Simulation summary

Crystal  System  Functional  Remark  net charge per unit area of the bottom Al₃Sc from Bader analysis [e/nm²]  Net Bader charge per area of the h-BN [e/nm²]  net areal Bader charge of the upper Al₃Sc layer [e/nm²]
L12 Al3Sc(111) / one sheet of h-BN / L12 Al3Sc(111) junction  listed from the bottom up, matched at 3:16:3 surface cells, each crystal's close-packed rows turned from the last one's by 30° then 30°, the two leads aligned, taking the sheet's zigzag rows  r²SCAN+rVV10  an idealized interface  0.2  -0.4  0.2